DFT results

V$_{2}$BeO$_{6}$ (P$\bar{1}$) | r2SCAN+U | volume per atom: 21.2 Å^3/atom
Mg2GeSe4 (Pnma) | HSEsol | volume per atom: 23.4 Å^3/atom
Ge2SeS (P21/m) | HSE06+D3 | volume per atom: 22.3 Å^3/atom
K$_{2}$Te$_{7}$ (R$\bar{3}$c) | r2SCAN+rVV10 | volume per atom: 36.8 Å^3/atom
AlCo$_{4}$Fe$_{2}$Li (P4/mmm) | r²SCAN | volume per atom: 11.1 Å^3/atom
SnGe2As2 (P-3m1) | r²SCAN | volume per atom: 26.7 Å^3/atom
GeReO$_{4}$ (C2/m) | r²SCAN | volume per atom: 10.1 Å^3/atom
tetracobalt nitride (P$\bar{3}$m1) | r²SCAN | volume per atom: 9.8 Å^3/atom